Computed values

ScZrIn (10-10) surface (space group #194), film 13.0 angstroms in thickness by HSEsol+SOC → theoretical band-gap energy 0.00 eV